DFT results

compound & symmetry & case & theory & remark & result \\
\hline
orthorhombic BaZnIn & Pnma, no. 62 & - & r2SCAN+rVV10 & - & Wulff-averaged surface energy 0.65 J/m2; relative area of the most exposed facet family in the Wulff construction 54 %; Wulff shape flatness 1.08; elongation of the equilibrium crystal shape 1.23; sphericity of the equilibrium crystal shape 0.90; 5 nm particle formation energy -0.273 eV/atom \\
tetragonal UTc$_2$Ni & I4/mmm, no. 139 & - & DFT (r2SCAN) & with most of the surface rearranged & Wulff-averaged surface energy 1.339 J/m2; Wulff shape flatness 1; elongation of the equilibrium crystal shape 1.18; 5 nm particle formation energy 0.237 eV/atom \\
tetragonal LuAg$_2$ & I4/mmm, no. 139 & - & DFT (PBEsol) & - & Wulff-averaged surface energy 1.346 J/m2; relative area of the most exposed facet family in the Wulff construction 31 %; Wulff shape flatness 1; elongation of the equilibrium crystal shape 1.13; sphericity of the equilibrium crystal shape 0.94; 5 nm particle formation energy -0.133 eV/atom \\
Ta2W3Mo4 & P-3m1 & - & DFT (r2SCAN) & - & Wulff-averaged surface energy 3.28 J/m2; relative area of the most exposed facet family in the Wulff construction 33 %; Wulff shape flatness 1; elongation of the equilibrium crystal shape 1.04; sphericity of the equilibrium crystal shape 0.96; 5 nm particle formation energy 0.345 eV/atom \\
rhombohedral In$_3$Te$_4$ & R$\bar{3}$m, no. 166 & - & r2SCAN+rVV10 & - & Wulff-averaged surface energy 0.19 J/m2; Wulff shape flatness 1.99; elongation of the equilibrium crystal shape 1; 5 nm particle formation energy -0.283 eV/atom \\
tetragonal TiMnPt$_2$ & P4/mmm, no. 123 & - & DFT (r2SCAN) & - & Wulff-averaged surface energy 1.86 J/m2; Wulff shape flatness 1.14; elongation of the equilibrium crystal shape 1; 5 nm particle formation energy -0.649 eV/atom \\
orthorhombic Sc$_3$CO$_2$ & Immm, no. 71 & - & DFT (r2SCAN) & - & Wulff-averaged surface energy 1.37 J/m2; Wulff shape flatness 1.075; elongation of the equilibrium crystal shape 1.01; sphericity of the equilibrium crystal shape 0.83; 5 nm particle formation energy -2.416 eV/atom \\
cubic Co$_4$Ga$_3$Ge & Im$\bar{3}$m, no. 229 & - & DFT (r2SCAN) & - & Wulff-averaged surface energy 1.353 J/m2; Wulff shape flatness 1; elongation of the equilibrium crystal shape 1; 5 nm particle formation energy 0.008 eV/atom \\
rhombohedral Ba$_3$Sr$_4$O$_7$ & R$\bar{3}$m, no. 166 & - & DFT (r2SCAN) & - & Wulff-averaged surface energy 0.485 J/m2; relative area of the most exposed facet family in the Wulff construction 100 %; Wulff shape flatness 1; elongation of the equilibrium crystal shape 1.01; sphericity of the equilibrium crystal shape 0.81; 5 nm particle formation energy -2.775 eV/atom \\
ZrNbNi6 & P-6m2 & - & DFT (PBEsol) & - & Wulff-averaged surface energy 2.454 J/m2; relative area of the most exposed facet family in the Wulff construction 36 %; Wulff shape flatness 1.01; elongation of the equilibrium crystal shape 1; sphericity of the equilibrium crystal shape 0.95; 5 nm particle formation energy -0.164 eV/atom \\
YPdPb & P-62m & - & DFT (r2SCAN) & - & Wulff-averaged surface energy 0.962 J/m2; relative area of the most exposed facet family in the Wulff construction 68 %; Wulff shape flatness 1.11; elongation of the equilibrium crystal shape 1; sphericity of the equilibrium crystal shape 0.94; 5 nm particle formation energy -0.639 eV/atom \\
orthorhombic Sm$_5$Tl$_2$ & Ibam, no. 72 & - & DFT (r2SCAN) & - & Wulff-averaged surface energy 0.89 J/m2; relative area of the most exposed facet family in the Wulff construction 22 %; Wulff shape flatness 1.04; elongation of the equilibrium crystal shape 1; sphericity of the equilibrium crystal shape 0.96 \\
tetragonal Fe$_4$BeSi$_2$B & I4/mcm, no. 140 & - & DFT (r2SCAN) & - & Wulff-averaged surface energy 1.94 J/m2; Wulff shape flatness 1.04; elongation of the equilibrium crystal shape 1; sphericity of the equilibrium crystal shape 0.97; 5 nm particle formation energy 0.004 eV/atom \\
hexagonal GdNi$_2$Sn & P6$_3$/mmc, no. 194 & - & DFT (r2SCAN) & - & Wulff-averaged surface energy 1.357 J/m2; relative area of the most exposed facet family in the Wulff construction 46 %; Wulff shape flatness 1.19; elongation of the equilibrium crystal shape 1; sphericity of the equilibrium crystal shape 0.95; 5 nm particle formation energy -0.277 eV/atom \\
trigonal TlSn$_2$Te$_3$ & P$\bar{3}$m1, no. 164 & - & DFT (r2SCAN) & - & Wulff-averaged surface energy 0.21 J/m2; relative area of the most exposed facet family in the Wulff construction 52 %; Wulff shape flatness 1.144; elongation of the equilibrium crystal shape 1; sphericity of the equilibrium crystal shape 0.92; 5 nm particle formation energy -0.231 eV/atom \\
tetragonal tungsten hemiboride (W$_2$B) & I4/mcm, no. 140 & face: (0 0 1) & DFT (r2SCAN) & - & Wulff-averaged surface energy 3.33 J/m2; Wulff shape flatness 1.02; elongation of the equilibrium crystal shape 1; sphericity of the equilibrium crystal shape 0.96; 5 nm particle formation energy 0.053 eV/atom; area fraction of {001} facets in the Wulff shape 10 % \\